Relaxed structures from a DFT study of these cases:
- cleavage on the (111) plane of CdSe (F-43m)
- the (111) surface of CdSe (F-43m)

They can include metastable forms, forms that only their symmetry keeps from distorting, and reference structures, such as a clean host or a free molecule. Many lattices were held, and may come from another functional. Learned potentials proposed many of the starting structures, and made any amorphous part.

A slab (6 Cd and 6 Se atoms), relaxed in r2SCAN with the first 4 atoms held:
12
Lattice="4.3345 0 0 2.1673 3.7538 0 0 0 31.1" pbc="T T F"
Se 0.003 0.003 13.328
Cd 2.17 1.254 14.213
Se 2.17 1.254 16.867
Cd 4.337 2.505 17.752
Se 2.17 1.254 6.238
Cd 4.337 2.505 7.053
Se 4.337 2.505 9.805
Cd 0.003 0.003 10.588
Se 4.337 2.505 20.502
Cd 0.003 0.003 21.308
Cd 2.17 1.254 23.766
Se 0.003 0.003 24.189

A slab (6 Cd and 6 Se atoms), relaxed in r2SCAN with the first 4 atoms held:
12
Lattice="4.3345 0 0 2.1673 3.7538 0 0 0 31.1" pbc="T T F"
Se 0 0 13.328
Cd 2.167 1.251 14.213
Se 2.167 1.251 16.867
Cd 4.335 2.503 17.752
Se 2.151 1.256 6.237
Cd 4.316 2.508 7.06
Se 4.337 2.502 9.803
Cd 2.171 3.753 10.602
Se 4.342 2.51 20.477
Cd 0.006 0.008 21.282
Se 0.01 0.008 24.064
Cd 2.177 1.258 24.669

A slab (24 Cd and 24 Se atoms), relaxed in r2SCAN with the first 16 atoms held:
48
Lattice="8.669 0 0 4.3345 7.5076 0 0 0 31.1" pbc="T T F"
Se 0 0 13.328
Se 4.335 0 13.328
Se 2.167 3.754 13.328
Se 6.502 3.754 13.328
Cd 2.167 1.251 14.213
Cd 6.502 1.251 14.213
Cd 4.335 5.005 14.213
Cd 8.669 5.005 14.213
Se 2.167 1.251 16.867
Se 6.502 1.251 16.867
Se 4.335 5.005 16.867
Se 8.669 5.005 16.867
Cd 4.335 2.503 17.752
Cd 8.669 2.503 17.752
Cd 6.502 6.256 17.752
Cd 10.836 6.256 17.752
Se 2.167 1.251 6.199
Se 6.502 1.251 6.199
Se 4.335 5.005 6.199
Se 8.669 5.005 6.199
Cd 4.335 2.503 7.06
Cd 8.669 2.503 7.06
Cd 6.502 6.256 7.06
Cd 10.836 6.256 7.06
Se 4.335 2.503 9.795
Se 8.669 2.503 9.795
Se 6.502 6.256 9.795
Se 10.836 6.256 9.795
Cd 0 0 10.605
Cd 4.335 0 10.605
Cd 2.167 3.754 10.605
Cd 6.502 3.754 10.605
Se 4.335 2.503 20.477
Se 8.669 2.503 20.477
Se 6.502 6.256 20.477
Se 10.836 6.256 20.477
Cd 0 0 21.282
Cd 4.335 0 21.282
Cd 2.167 3.754 21.282
Cd 6.502 3.754 21.282
Se 0 0 24.067
Se 4.335 0 24.067
Se 2.167 3.754 24.067
Se 6.502 3.754 24.067
Cd 2.167 1.251 24.636
Cd 6.502 1.251 24.636
Cd 4.335 5.005 24.636
Cd 8.669 5.005 24.636

A slab (24 Cd and 24 Se atoms), relaxed in r2SCAN with the first 12 atoms held:
48
Lattice="8.669 0 0 4.3345 7.5076 0 0 0 33.7" pbc="T T F"
Cd 2.168 1.251 14.213
Cd 6.503 1.251 14.213
Cd 4.335 5.005 14.213
Cd 8.67 5.005 14.213
Se 2.168 1.251 16.867
Se 6.503 1.251 16.867
Se 4.335 5.005 16.867
Se 8.67 5.005 16.867
Cd 4.335 2.503 17.752
Cd 8.67 2.503 17.752
Cd 6.503 6.256 17.752
Cd 10.837 6.256 17.752
Se 2.222 1.286 6.077
Se 6.448 1.286 6.077
Se 4.335 4.942 6.074
Cd 4.335 2.505 7.148
Cd 8.67 1.971 7.186
Cd 6.041 6.524 7.179
Cd 11.299 6.524 7.179
Se 4.335 2.503 9.81
Se 8.67 2.52 9.776
Se 6.518 6.248 9.768
Se 10.822 6.248 9.768
Cd 4.335 0.02 10.671
Cd 2.186 3.746 10.672
Cd 6.484 3.746 10.672
Cd 4.335 7.506 10.687
Se 6.504 3.756 13.327
Se 10.836 3.756 13.327
Se 4.335 7.506 13.325
Se 8.67 7.504 13.323
Se 4.335 2.381 20.422
Se 8.67 2.503 20.356
Se 6.603 6.316 20.424
Se 10.737 6.316 20.424
Cd 2.195 3.768 21.118
Cd 6.475 3.768 21.118
Cd 4.335 7.482 21.126
Cd 8.67 7.502 21.772
Se 8.67 0.015 23.769
Se 6.522 3.745 23.761
Se 10.818 3.745 23.761
Cd 4.335 4.999 23.987
Se 4.335 0.001 24.519
Cd 1.918 1.398 25.049
Cd 6.753 1.398 25.049
Cd 8.67 4.728 25.049
Se 8.67 2.51 26.629

A slab (24 Cd and 24 Se atoms), relaxed in r2SCAN with the first 16 atoms held:
48
Lattice="8.669 0 0 4.3345 7.5076 0 0 0 31.1" pbc="T T F"
Se 0 0 13.328
Se 4.335 0 13.328
Se 2.167 3.754 13.328
Se 6.502 3.754 13.328
Cd 2.167 1.251 14.213
Cd 6.502 1.251 14.213
Cd 4.335 5.005 14.213
Cd 8.669 5.005 14.213
Se 2.167 1.251 16.867
Se 6.502 1.251 16.867
Se 4.335 5.005 16.867
Se 8.669 5.005 16.867
Cd 4.335 2.503 17.752
Cd 8.669 2.503 17.752
Cd 6.502 6.256 17.752
Cd 10.836 6.256 17.752
Se 8.877 5.473 5.924
Se 7.527 7.465 5.947
Se 6.992 1.284 6.069
Se 4.196 4.564 6.09
Cd 4.657 2.082 7.026
Cd 11.154 6.341 7.1
Cd 8.126 3.24 7.28
Cd 5.871 6.005 7.34
Se 4.337 2.429 9.707
Se 8.716 2.611 9.78
Se 10.863 6.285 9.762
Se 6.45 6.215 9.871
Cd 8.636 0.08 10.674
Cd 6.446 3.677 10.705
Cd 2.267 3.801 10.667
Cd 8.676 7.484 10.668
Se 4.329 2.502 20.397
Se 8.664 2.501 20.398
Se 6.494 6.254 20.428
Se 10.829 6.255 20.397
Cd 4.347 0.01 21.332
Cd 8.641 0.011 21.333
Cd 6.496 3.727 21.334
Cd 10.831 3.753 21.271
Se 4.534 0.119 23.993
Se 8.454 0.119 23.994
Se 6.496 3.513 23.995
Se 10.831 3.754 23.959
Cd 2.159 1.075 24.077
Cd 4.484 5.094 24.079
Cd 8.511 5.093 24.077
Cd 6.472 1.24 26.684

A slab (24 Cd and 24 Se atoms), relaxed in r2SCAN with the first 12 atoms held:
48
Lattice="8.669 0 0 4.3345 7.5076 0 0 0 33.7" pbc="T T F"
Se 0 -0.001 15.983
Se 4.335 -0.001 15.983
Se 2.168 3.753 15.983
Se 6.502 3.753 15.983
Cd 2.168 1.251 16.867
Cd 6.502 1.251 16.867
Cd 4.335 5.005 16.867
Cd 8.669 5.005 16.867
Se 2.168 1.251 19.522
Se 6.502 1.251 19.522
Se 4.335 5.005 19.522
Se 8.669 5.005 19.522
Cd 10.832 3.763 7.842
Se 6.499 1.248 8.707
Se 2.166 1.362 8.884
Se 4.241 4.951 8.894
Se 8.756 4.952 8.895
Cd 6.498 6.263 9.525
Cd 4.501 2.402 9.893
Cd 8.497 2.403 9.892
Cd 10.836 6.45 9.897
Se 6.496 6.252 12.249
Se 4.336 2.492 12.517
Se 8.652 2.491 12.517
Se 10.828 6.263 12.52
Cd 10.828 3.748 13.324
Cd 6.494 3.796 13.324
Cd 4.37 7.477 13.326
Cd 8.618 7.479 13.328
Cd 4.333 2.506 20.42
Cd 8.669 2.503 20.362
Cd 6.5 6.257 20.416
Cd 10.839 6.253 20.418
Se 8.669 2.497 22.988
Se 4.338 2.519 23.085
Se 6.483 6.241 23.086
Se 10.861 6.241 23.085
Cd 8.671 7.5 23.921
Cd 8.673 0.061 24.009
Cd 6.56 3.718 24.005
Cd 10.782 3.716 23.998
Se 10.625 3.627 26.646
Se 8.673 7.501 26.614
Se 8.673 0.243 26.655
Cd 4.335 2.679 26.661
Se 6.715 3.626 26.652
Cd 6.347 6.16 26.657
Cd 10.999 6.161 26.659
